rev-vdW-DF2 predicts that Ca4Cu3Zn (Pmm2) has a density of states within about 0.4 eV of the Fermi level of 0.610 states/eV per atom.
DFT-r2SCAN predicts that a neutral Si vacancy (10-fold site) in Mo2RuNiSi2 (R3m) (24-atom cell) has a mean outward shift of the defect site's first shell of neighbours of 0.001 Å and a largest shift of a host atom of 0.125 Å.